We ran DFT-PBEsol on the band of the Ge-P stretch of PH2 bonded to Ge (one mode per cell) at the reacting site after the step PH3(g) → PH2* + H* (at the two atoms of one dimer (bare Ge and bare Ge)) on bare silicon (001) surface with a 2×1 reconstruction (2.4 nm² cell) (remark: not checked against measurements; the product may have lower forms; rough, from few k-points) and found that its sum of the two in-plane components of the infrared intensity per cell is 3.9 km/mol.